At the RPBE//rev-vdW-DF2 level, the bond scission of adsorbed CH3C(CH)OH that gives CH3C(C)OH* and H* on ruthenium (0001) shows an activation barrier from the adsorbed reactant of 0.06 eV.